Crystal  Space group  Method  Heat of formation [eV per atom]
FrLiHgTeSe  C2221  PET-MAD-S 1.6 (machine-learned potential)  -0.94